At the MACE-MPA-0 (machine-learned potential) level, CsCl-type nickel monoaluminide (remark: without LO-TO splitting) shows a top zone-centre optical mode of 275 cm-1.
According to PBEsol, a two-dimensional crystal of Ge4SeS7 has a conduction-band effective mass of 0.27 m₀.
At the r2SCAN level, AgIn (space group Imma) shows an average DOS within approximately ±0.4 eV of the Fermi level of 0.303 states/eV per atom.
According to PBEsol, Na2LiAlH6 (space group #225) (+2% strain along the [110] axis, no transverse cell relaxation) (remark: doubtful) has a conduction-band effective mass of 0.53 m₀.
According to PBE, Fe5Ni (space group #187) (fixed Ru5Ni cell) has a mean distance to the closest neighbouring atom of 2.611 Å and an average of the 12 shortest interatomic distances from the Fe site of 2.672 Å.
At the EAM (force field) level, Co9Ag2Cu (space group #6) (applied [100]–[010] shear of +4.5%) shows an elastic strain energy of 4.466 meV atom⁻¹ and a shear stress of 2.566 GPa.
At the PBE level, GaAlAs2 (space group #156) shows an elastic stiffness coefficient c33 of 140.2 GPa, an elastic stiffness coefficient c44 of 31.92 GPa, a Poisson's ratio (Voigt–Reuss–Hill average) of 0.246, an empirical Vickers hardness estimate of 5.920 GPa, a vL (polycrystal) of 5.184 km/s and a transverse elastic wave velocity in the polycrystal of 3.010 km/s.
At the GFN1-xTB (tight binding) level, brookite titanium dioxide (space group #61) (-3% strain along the [001] axis, no transverse cell relaxation) (remark: doubtful) shows a conduction-band effective mass of 2.71 m₀. Experiment gives unstrained TiO2 (anatase, I41/amd) an electron mass of 1 m_e (smallest effective mass, slightly oxygen-deficient).
According to r2SCAN, HfVS4 (space group P-6m2) (no spin) (remark: doubtful: it includes the strain energy of another functional's geometry) has a ΔE with respect to the FM-initialized state of 193.5 meV per V atom.
According to r2SCAN, BaSrPd4P4 (space group #12) (remark: doubtful: it includes the strain energy of another functional's geometry) has a formation energy from the elements of -0.87 eV per atom.
At the PBEsol level, β-NbNO (ε_biax = +1.5% in the (001) plane) shows a conduction-band effective mass of 1.10 m₀.
At the PBEsol level, CsPbBr2I (space group #38) (under uniaxial strain of +1.5% in the [100] direction) shows a unit-cell edge length a of 6.171 Å, a unit cell dimension b of 11.70 Å, a cell length c of 12.21 Å, a ρ of 4.723 g/cm3, a mean distance to the closest neighbouring atom of 3.137 Å and a shortest I nearest-neighbour distance of 3.102 Å.